Cs3Tl3SrBr8 (R-3m) by HSE06 → calculated band gap E_g 4.40 eV
Cu2AgAu3 (P4/mmm) by r2SCAN → imaginary part of the dielectric constant due to interband transitions at 3 eV 7.1, imaginary part of the dielectric constant due to interband transitions at 5 eV 4.6
HfSc6Zr2 (#12) by r2SCAN → second-order elastic constant C46 6.0 GPa
BiMgSbSr2 (#36) by r²SCAN+rVV10 → V/N 34.3 Å3/atom
BaAg2SnTe3S (P1) by r²SCAN+rVV10 → formation energy -0.69 eV/atom
NbO4Y (#12) by r2SCAN → r2SCAN E_g w/o SOC 3.84 eV; vs experiment: NbO4Y (C2/c): optical gap 4.3 eV (luminescence excitation spectrum)
MgInAlO4 (P4122) by r2SCAN → r2SCAN E_g w/o SOC 3.59 eV
Fr2MnCl6 (Fm-3m) by r²SCAN+U+rVV10 → effective mass of electrons 2.00 mₑ
GeLa4Se2Si (#74) by HSE06 → calculated band gap E_g 0.00 eV
FrMnSe2 (#15) by r²SCAN+rVV10 → ΔE to next VB (same spin) 0.02 eV
CuCoOS (P21/m) by r2SCAN → average volume of copper atoms by Bader partitioning 10.2 Å³, average volume of cobalt atoms by Bader partitioning 13.0 Å³, average volume of oxygen atoms by Bader partitioning 12.1 Å³, average volume of sulfur atoms by Bader partitioning 22.9 Å³
LaN4PZn2 (#121) by r²SCAN shifted to the HSE06 gap → ordinary refractive index at 589 nm 2.49, refractive index n_c at 589 nm 2.39
Mg5Pd6Au (Immm) by r2SCAN → second-order elastic constant C44 68.7 GPa, second-order elastic constant C55 57.8 GPa, second-order elastic constant C66 71.6 GPa
NaBiO2 (C2/c) by r2SCAN → Bi 6s electron count per atom (filled states) 1.6, occupied Bi 6s band centre relative to the VBM -8.64 eV, Bi 6p electron count per atom (filled states) 1.5, occupied Bi 6p band centre relative to the VBM -3.57 eV, O 2p electron count per atom (filled states) 5.1, occupied O 2p band centre relative to the VBM -2.45 eV
OSSrZn (#36) by r2SCAN → Zn 3d electron count per atom (filled states) 9.9, occupied Zn 3d band centre relative to the VBM -5.15 eV, O 2p electron count per atom (filled states) 5.4, occupied O 2p band centre relative to the VBM -1.90 eV, S 3p electron count per atom (filled states) 5.3, occupied S 3p band centre relative to the VBM -1.54 eV
Pd3Au2Bi (Cmmm) by r2SCAN → calculated SOC-corrected band gap 0.00 eV